Computed values

1. amorphous In-Ga-Zn oxide (In:Ga:Zn = 4:2:3), O atom (bonded to 1 In, 1 Ga and 1 Zn; 2.63 Å from the defect) at an O vacancy holding one H (charge +1; as H on metal; the missing O was bonded to 3 In; nearest metals In at 2.0 Å, In at 2.2 Å, In at 2.2 Å, Ga at 3.0 Å and Zn at 3.1 Å): DFT-r2SCAN (remark: such values missed their lab check; a learned potential made the glass; the sign means little, as η is near 1) ¹⁷O NMR quadrupolar coupling parameter C_Q -5.38 MHz, quadrupolar asymmetry parameter ηQ 1
2. gas-phase dissociative ionization e⁻ + SiH3(iBu) → SiH2(iBu)⁺ + H + 2 e⁻: B2GP-PLYP-D3(BJ)//ωB97X-D3(BJ) (remark: not checked against measurements) 0 K thermochemical limit for the reaction 10.56 eV
3. AlN, Ni on the Al site, neutral defect with 3 unpaired electrons, concentration 1 × 10²⁰ cm⁻³: PBEsol (partly with r²SCAN force constants) + T-matrix and Boltzmann transport (remark: the same calculation in r2SCAN missed its lab check; leaves out scattering by the defect's spin or reorientation) ⟨τph-def⁻¹⟩ at 2 THz (mass difference only) 0.21 ns⁻¹, ⟨τph-def⁻¹⟩ at 3 THz (mass difference only) 1.3 ns⁻¹, ⟨τph-def⁻¹⟩ at 4 THz (mass difference only) 6.0 ns⁻¹, ⟨τph-def⁻¹⟩ at 6 THz (mass difference only) 86 ns⁻¹, ⟨τph-def⁻¹⟩ at 8 THz (mass difference only) 50 ns⁻¹, ⟨τph-def⁻¹⟩ at 12 THz (mass difference only) 40 ns⁻¹
4. NaCl-type MgO–CaO superlattice with (110) orientation, P4/mmm phase, 1/1 cation-layer periodicity, no external stress: HSE06 on r²SCAN+rVV10 geometries (remark: not checked against measurements) computed band gap Eg 4.99 eV
5. gas-phase dissociative ionization e⁻ + MoMeF3 → MoF3⁺ + CH3 + 2 e⁻: ωB97M-V//ωB97X-D3(BJ) (remark: not checked against measurements) 0 K thermochemical limit for the reaction 11.79 eV
6. gaseous MoCp2(NH2)2, name: diamidobis(cyclopentadienyl)molybdenum: B2GP-PLYP-D3(BJ)//ωB97X-D3(BJ) (remark: not checked against measurements; a ground state's spin is unsure) AEA 0.23 eV, vertical photodetachment energy of the anion 1.07 eV
7. bare buckled-dimer Ge(100), p(2×2) cell, following HF adsorption to 6.3 × 10¹⁴ molecules cm⁻², in-plane supercell area: 1.28 nm2: r²SCAN+rVV10 (remark: a rebuilt layer, which a real surface needn't reach) mean Bader charge of added F bonded to 1 Ge -0.74 e, mean F-Ge bond length for added fluorine bonded to 1 Ge 1.767 Å
8. reactant-complex minimum on the gas-phase potential energy surface for Al(CH3)3 + Si(OH)(CH3)(OSiH3)2 → Al(OSi(CH3)(OSiH3)2)(CH3)2 + CH4, singlet; second reactant: a molecular model of a silanol beside a methyl; surface modeled: a low-k organosilicate: ωB97X-D3(BJ) d(Al–C) for the bond broken by the reaction 1.98 Å, Mayer bond index of the Al-C bond that the reaction cleaves 1.04, d(H–O) for the bond broken by the reaction 0.96 Å, Mayer bond index of the H-O bond that the reaction cleaves 0.89, Al-O bond distance (bond that forms during the reaction) 2.01 Å, Al–O Mayer BO (bond made in the reaction) 0.41
9. amorphous SiBCN with 8% H (modelled as Si28B24N54C8H10), reaction Si-N + NH3 → Si-NH2 + H-N of one molecule with one Si-N bond, at one 1.74 Å bond picked as typical, with the attacked Si bonded to 4 N, and the leaving N to 1 B and 2 Si at angles of 116° and 121° to the bond: r²SCAN on r²SCAN+rVV10 geometries (remark: barely checked against measurements; the glass is a bond-switching model; other bonds change too; this glass's gap and easiest reactions may be those of defects; probably about 0.2 eV too low, to judge by coupled cluster on molecules; the attacked bond doesn't fully break) energy of the activated complex relative to the free gas and the bare glass 2.58 eV, ΔE‡ relative to the molecule's lowest minimum beside the bond 1.91 eV
10. gaseous Ga(C2H5)3: HSE06-D3(BJ)//r²SCAN+rVV10 (remark: only r2SCAN+rVV10 has a lab check's verdict) dimerisation energy per dimer, negative if bound -0.30 eV
11. hydroxylated bixbyite In2O3(111), with 3.4 bridging OH per nm², after adsorbing 3.4 HF per nm², reaction HF(g) → HF(surface, split or whole), 1.78 nm² cell: RPBE//r²SCAN+rVV10 (remark: not checked against measurements; a rebuilt layer, which a real surface needn't reach) mean energy change of the reaction on going from zero to this coverage -0.86 eV, mean energy change of the reaction on going from 2.3 nm⁻² to this coverage -0.73 eV
12. the reaction BCl2* → BCl* + Cl* on Mo(110): rev-vdW-DF2 (remark: this method missed its lab check) reaction barrier measured from the adsorbed reactant 0.06 eV